Calculated properties

Formula & Space group & Theory & Remark & net spin moment [μ_B/atom] \\
\hline
InCu$_3$O$_3$ & P2/c, #13 & r²SCAN & - & 0.00 \\
ZnCdSe$_2$ & P$\bar{4}$m2, #115 & r²SCAN & - & 0.00 \\
GaNbMoO7 & Pc & r²SCAN+rVV10 & - & 0.00 \\
Ti$_3$B & Pmn2$_1$, #31 & r²SCAN & - & 0.00 \\
Cu$_3$YGe$_2$ & Pmmn, #59 & r²SCAN & - & 0.00 \\
CaMnHf2Se6 & C2/m & r²SCAN+rVV10 & - & 0.00 \\
Pd$_3$TiSi$_3$ & Pnma, #62 & r²SCAN & - & 0.00 \\
AlGaZnAs$_2$S & P3m1, #156 & r²SCAN & - & 0.00 \\
PdCo$_3$ & Pm$\bar{3}$m, #221 & r²SCAN & - & 1.52 \\
Mo$_3$Er & P4/n, #85 & r²SCAN & 4f moments left out & 0.00 \\
In$_3$NiO$_6$ & R$\bar{3}$, #148 & r²SCAN+U & the magnetic order is undecided & 0.10 \\
RuZrCoO$_6$ & P$\bar{3}$1c, #163 & r²SCAN+U & - & 0.00 \\
La2VTe5 & P-1 & r²SCAN+rVV10 & - & 0.00 \\
Li5Cd4In2VS12 & P-4 & r²SCAN & - & 0.00 \\
Mg5Si & P4/nmm & r²SCAN & - & 0.00 \\
CrBiGeO$_5$ & Pbam, #55 & r²SCAN+U+rVV10 & - & 0.00 \\
ScZn2Ga & Cmc21 & r²SCAN & - & 0.00 \\
PdNiF$_4$ & P2$_1$, #4 & r²SCAN+U & - & 0.00 \\
Co$_4$ZrHfSi$_2$ & P4/mmm, #123 & r²SCAN & - & 0.50 \\
PdFe$_6$ & P$\bar{3}$m1, #164 & r²SCAN & - & 2.51 \\
Ga$_6$Mn$_2$P & Cmm2, #35 & r²SCAN & the magnetic order is undecided & 0.00 \\
Ag$_2$NaKTe$_2$ & C2/m, #12 & r²SCAN+rVV10 & - & 0.00 \\
AlLiH$_4$ & P2$_1$2$_1$2, #18 & r²SCAN & - & 0.00 \\
FeMn$_3$Ti$_2$ & R$\bar{3}$m, #166 & r²SCAN & - & 0.90 \\
PdMnCl$_6$ & R$\bar{3}$, #148 & HSE06 & - & 0.00 \\
YRuVO6 & P21/c & r²SCAN & - & 0.00 \\
YSe$_2$F & C2, #5 & r²SCAN+rVV10 & - & 0.00 \\
Cu2MgSiTe4 & Pmn21 & r²SCAN+rVV10 & - & 0.00 \\
TiAlSe$_3$ & P2$_1$/m, #11 & r²SCAN+rVV10 & the magnetic order is undecided & 0.09 \\
MoMnMgLiO$_4$ & I$\bar{4}$m2, #119 & r²SCAN+U & - & 0.00 \\
HfSr$_3$O$_5$ & P2/c, #13 & r²SCAN & - & 0.00 \\
Ta3CoB4 & P21/m & r²SCAN & - & 0.00 \\